Calculated properties

near-interface O vacancy with 2 incorporated H atoms in an amorphous Al2O3/bixbyite In2O3(001) stack, 2.4 Å into the bixbyite In2O3 from interface 1
functional: TASK
remark: one site in one model; the same calculation in HSE06 missed its lab check
charge-transition level (+2/0) above the valence band edge of bixbyite In2O3: 2.62 eV